Computed values

1. gaseous MoCl2(OMe)⁻, anion of: dichloro(methoxo)molybdenum: ωB97M-V//ωB97X-D3(BJ) lowest-energy spin multiplicity 5
2. clean AlN(10-10) surface, N atom (bonded to 2 C and Si, and to Al of the surface) of intact adsorbed SiMe3(NMe2), 1.08 nm⁻² coverage: r2SCAN ΔSCF on r2SCAN+rVV10 geometries (remark: not checked against measurements; at best metastable, as a reacted form is lower) N 1s core-level shift relative to N bonded to 2 C and one Si in gas-phase SiMe3(NMe2) 1.06 eV, initial-state contribution to the N 1s core-level shift relative to N bonded to 2 C and Si in gas-phase SiMe3(NMe2) 2.52 eV, final-state term of ΔE_B(N 1s) relative to N bonded to 2 C and Si in gaseous (CH3)3SiN(CH3)2 -1.46 eV
3. L12 ScGa3 (Pm-3m, #221), (111)-oriented single crystal, current direction [10-1], completely diffuse boundary scattering at the surfaces: r2SCAN + a Boltzmann size-effect model (remark: not checked against measurements; its bulk resistivity comes from a calculation that missed its lab check) resistivity at 295 K for a film thickness of 5 nm 20.1 uOhm cm, resistivity at 295 K for a film thickness of 10 nm 16.4 uOhm cm, resistivity at 295 K for a film thickness of 20 nm 14.4 uOhm cm
4. SiO2 (amorphous, Si:OH = 6:1, model formula Si36O75H6), reaction Si-OH + HCl → Si-Cl + H2O of one molecule with one Si-OH bond, one typical bond, r(Si–O) = 1.62 Å, CN(attacked Si) = 4 O, CN(leaving O) = 1 H + 1 Si, θ at O = 114° relative to the bond: rev-vdW-DF2 on r2SCAN+rVV10 geometries (remark: barely checked against measurements; the glass is a bond-switching model; probably about 0.2 eV too low, to judge by coupled cluster on molecules; the highest of 2 saddles) energy of the transition state with respect to the separated reactants (free molecule and glass) 0.88 eV, E_a (from the molecule's lowest state next to the bond) 1.33 eV
5. adsorbate-free Ru(0001), surface Ru atom (bonded to 9 Ru, and to N and Si of the adsorbate; level with the adsorbate-free surface's top heavy atom) beside reacted trisilylamine (split into H6NSi3 (on Ru) and 3 × H (on Ru)), 0.99 nm⁻² coverage: r2SCAN ΔSCF on r2SCAN+rVV10 geometries (remark: its lab check passed, but had no case like this; other products may be lower) Ru 3d5/2 core-level binding energy relative to E_F (calibrated against one experimental peak) 279.93 eV, Ru 3d5/2 core-level shift with respect to the substrate line -0.07 eV, Ru 3d5/2 initial-state shift vs. the substrate line -0.09 eV, Ru 3d5/2 final-state shift vs. the substrate line 0.02 eV
6. clean (001) face of TiSi2 in the C54 structure, surface Si atom (bonded to 3 Si and 4 Ti, and to Al of the adsorbate; 0.6 Å below the adsorbate-free surface's top heavy atom) beside intact adsorbed AlMe3, 0.64 nm⁻² coverage: PBEsol ΔSCF on r2SCAN+rVV10 geometries (remark: its lab check passed, but had no case like this; the thin slab distorts; the surface is metastable, as it has a lower form; a bond of the surface opens) Si 2p3/2 core-level binding energy relative to E_F (calibrated against one experimental peak) 99.17 eV, Si 2p3/2 core-level shift with respect to the substrate line 0.02 eV
7. interstitial H near the interface of Al2O3 on As-terminated In0.5Ga0.5As(001), 1.3 Å into the In0.5Ga0.5As from interface 2, the lower As-terminated (001) face of In0.5Ga0.5As against Al2O3, bonded to 1 As at charge +1, bonded to 1 As at charge -1: HISS (remark: one site in one model; shallow levels aren't counted) thermodynamically stable charge state for all Fermi levels in the In0.5Ga0.5As gap 1 e
8. zinc-blende AlP (F-43m), H on P's site, charge +2, H relaxed off the site, no free-carrier scattering: r2SCAN + T-matrix and Boltzmann transport (remark: this method missed its lab check on dopants that give free carriers; the defect's scattering is probably a little low) κ_L at room temperature with 1 × 10¹⁷ defects/cm³ 105 W/(m·K), κ_L at room temperature with 1 × 10¹⁸ defects/cm³ 103 W/(m·K), κ_lat(300 K) at a defect concentration of 1×10¹⁹ cm⁻³ 85.5 W/(m·K), κ_L at room temperature with 1 × 10²⁰ defects/cm³ 40.8 W/(m·K), lattice thermal conductivity κ_L (300 K, 1e21 defects/cm³) 13.4 W/(m·K)
9. trimolybdenum silicide (Mo3Si) (Pm-3n, #223), substitutional cobalt impurity at the molybdenum site (CoMo): PBEsol (remark: it's magnetic in only some functionals) on-site magnetic moment of the Co point defect, component along the net moment of the supercell 0.00 Bohr magnetons
10. hydroxylated wurtzite ZnO(0001) with 5.6 bridging OH per nm², after adsorbing 7.4 HCl per nm², 1.08 nm² supercell: r2SCAN+rVV10 (remark: a rebuilt layer, which a real surface needn't reach; the polar slab has an unscreened field) mean Bader charge before the modification, lifted surface Zn bonded to 1 Cl of the added atoms 1.34 e, mean q_Bader(Zn) after modification, lifted surface Zn bonded to 1 added Cl atoms 1.30 e, average length of the intact Zn–O back bonds before surface modification (lifted surface Zn bonded to 1 added Cl) 2.155 angstrom, mean bond length after surface treatment for the retained back bonds to oxygen of a lifted surface zinc atom binding 1 added Cl 1.966 angstrom
11. In-Ga-Zn oxide (amorphous, 1:4:1 metal atomic ratio), O atom (bonded to 2 Ga and 1 Zn at 1.83 to 2.06 Å), undefected host, quenched structure no. 1: r2SCAN with semicore states (remark: such values missed their lab check; a learned potential made the glass) ¹⁷O C_Q 4.21 MHz
12. the (33-61) twin boundary in WC-type MoP: r²SCAN (remark: not checked against measurements) work of separation 3.09 J m⁻²
13. Ir3 Ta1 (Pm-3m, #221), slip by 1/6[11-2] on (111), d = 2.25 Å between the atomic planes on either side of the cut: LDA on r2SCAN geometries (remark: not checked against measurements) γ_us (normal relaxation only) 998 mJ/m², generalized stacking fault energy (GSFE) at the end of the slip path, relaxed only normal to the fault plane 920 mJ/m²
14. o-Hf0.5Zr0.5O2 layer with a TiN(111) electrode on each side, O atom (bonded to 3 Ti at 2.18 to 2.25 Å and 2 Zr at 2.26 to 2.27 Å; 1.3 Å outside the electrode's outer plane that the polarization points towards) in a stack: r2SCAN ΔSCF (remark: atoms' shifts narrowly missed their lab check; one small model of the interface; the stack's own moments are left out; the shift's zero is unsure by a few tenths of an eV) O 1s binding energy shift with respect to the average peak position in orthorhombic Hf0.5Zr0.5O2 at 3–5.5 Å from the metal -0.12 eV
15. Co (P63/mmc), free-standing 0.56 nm diameter [10-10] nanowire, 10 atoms per repeat: PBEsol (remark: a lower magnetic state may have been missed) Fermi-level DOS per atom 1.26 states/(eV atom)
16. electron-induced loss of a singly charged chlorine cation from gas-phase SeCl2 leaving neutral SeCl and 2 free electrons: CCSD(T)//ωB97X-D3(BJ) (remark: not checked against measurements) 0 K thermochemical limit for the reaction 15.33 eV